First-principles data

Crystal; Symmetry; Functional; Remark; Result; measured
CdZnSiS₄; Imma, orthorhombic; DFT (PBE); doubtful; "mean electronic relative permittivity 7.821; long-wavelength refractive index (mean over directions) 2.797"; -
Rb3TaO8; I-42m; DFT (PBEsol); -; "mean electronic relative permittivity 2.787; long-wavelength refractive index (mean over directions) 1.669; birefringence (extraordinary less ordinary index) 0.007"; -
Al2SbAs; P-4m2; DFT (PBEsol); doubtful; mean electronic relative permittivity 11.30; -
ordered ZnSi₀.₂₅Ge₀.₇₅N₂; P1, triclinic; DFT (r2SCAN); -; "mean electronic relative permittivity 5.142; long-wavelength refractive index (mean over directions) 2.268"; -
ordered Mg₀.₅Zn₀.₂₅Hg₀.₂₅S₀.₂₅Te₀.₇₅; Pmm2, orthorhombic; DFT (PBEsol); doubtful; "mean electronic relative permittivity 8.441; long-wavelength refractive index (mean over directions) 2.905"; -
ordered Sc₀.₅In₀.₅N; P3m1, trigonal; DFT (PBEsol); doubtful; mean electronic relative permittivity 7.676; -
dilithium carbonate (Li₂CO₃); C2/m, monoclinic; DFT (PBE); -; "mean electronic relative permittivity 2.581; long-wavelength refractive index (mean over directions) 1.607"; Li2CO3 (monoclinic, C2/c): refractive index = 1.43 (at 589 nm, lower of two listed values)
Mg₃SeO₆; R3̄, rhombohedral; DFT (PBEsol); -; "mean electronic relative permittivity 3.483; long-wavelength refractive index (mean over directions) 1.866; birefringence (extraordinary less ordinary index) -0.027"; -